First-principles data

When NiAg3 (space group Pm-3m, No. 221) is calculated with rSCAN (remark: doubtful: it includes the strain energy of another functional's geometry), the energy of mixing from Ni and Ag in the Fm-3m structure is 213.3 meV/atom. When the point defect Li_Mg in ordered Mg0.5Zn0.5GeO3 (space group R3, No. 146) (1 of 4 replaced) is calculated with BLYP (remark: doubtful: it includes the strain energy of another functional's geometry), the substitution energy is 3.51 eV. We ran GFN1-xTB (tight binding) on a neutral Si vacancy (site 3 of 9) in Si9C (space group R3m) (40-atom cell) and found that its density of states within about 0.4 eV of the Fermi level is 0.137 states/eV per atom. We ran DFT-PBE on a (001)-oriented film of RbBr (thickness t ≈ 10 Å) and found that its ionization energy is 5.81 eV.